Simulation summary

We ran HSE06-D3(BJ)//r2SCAN+rVV10 on the reaction Ru(C6H6)(chd) → Ru(C6H6)* + chd (Ru(C6H6)(chd) = (benzene)(1,3-cyclohexadiene)ruthenium) at a full inhibitor layer of acetic acid (bound by AcOH + OH* → C2H3O2* + H2O; 3.4 per nm²), less one molecule per cell, on amorphous SiO2 film surface with an areal OH density of 4.1/nm² (surface cell area 1.45 nm²) (remark: not checked against measurements; from a constrained structure, not a true saddle; one patch of a glass that a learned potential made; the constraint may raise the top; the slab has a lower form; the true top may be higher) and found that its TS energy relative to separated reactants is 2.48 eV, its ΔE‡ (from the adsorbed state) is 3.29 eV and its shift of the transition-state energy by the inhibitor, inhibited less uninhibited surface, each at its best site is 1.77 eV.